r2SCAN+rVV10 run on MnBiNbO5 [P1], Cd substituting for Bi, 1 in 4 finished: total spin magnetic moment of the cell = 1 μ_B, maximum spin magnetic moment on a single atom = 4.288 μ_B
r2SCAN run on Co (cobalt) [P6/mmm, no. 191], (0001) slab, film thickness 4.0 Å finished: γ_surf = 2.79 J m⁻² [experiment: Co (Fm-3m): mean surface energy = 2.282 J/m² (high temperature, near melting point)]
N12-SX run on YAgSSe [P2₁, no. 4], (100) slab, film thickness 12.5 Å (remark: doubtful: it includes the strain energy of another functional's geometry) finished: γ_surf = 0.45 J m⁻²
MS1 run on In₂Ga₂SeTe₃ [P3m1, no. 156] finished: theoretical energy of the lowest unoccupied state relative to the highest occupied state = 0.185 eV
HSE06 run on GaAs (gallium arsenide) [P4₂/mnm, no. 136] (remark: doubtful: two programs disagree under PBEsol) finished: crystallographic density D_x = 4.957 g/cm³ [experiment: GaAs (F-43m): density = 5.31 g/cm³ (crystalline)]
r2SCAN run on Ca₂YAl₉ intermetallic [R3̄m, no. 166], v_Al[0] center (site 3 of 3), supercell size: 48 atoms, reference: pure elements (remark: doubtful) finished: E_f = 1.07 eV
PBEsol run on tetragonal CsAuBr₃ perovskite [I4/mmm, no. 139], (100) slab, film thickness 11.5 Å finished: CBM depth below vacuum = 5.41 eV
PBEsol run on In₄Al₂P₅As [Pmm2, no. 25], Pb_Al center (site 1 of 2), substitution level 1/4 finished: theoretical energy of the lowest unoccupied state relative to the highest occupied state = 0.000 eV
r2SCAN+SOC run on hafnium titanium vanadium nitride (Hf₂Ti₂VN₅) [R3̄m, no. 166] finished: near-Fermi-level density of states (DOS, window half-width ≈ 0.4 eV) = 0.483 states/eV per atom
r2SCAN+rVV10 run on Cu₂MnGeSe₄ [Pmn2₁, no. 31], Fᵢ[0] center, 32-atom supercell finished: total spin magnetic moment of the cell = 19 μ_B, maximum spin magnetic moment on a single atom = 4.359 μ_B
HSE06 run on Ba2Au3 [R-3m], neutral Ba vacancy, 35-atom cell, Au-rich (remark: doubtful: it includes the strain energy of another functional's geometry) finished: E_f = 1.09 eV
r2SCAN run on ZrMoSi₄C₆ [Pmm2, no. 25], v_Si[0] center (site 2 of 4), 48-atom supercell finished: near-Fermi-level density of states (DOS, window half-width ≈ 0.4 eV) = 0.234 states/eV per atom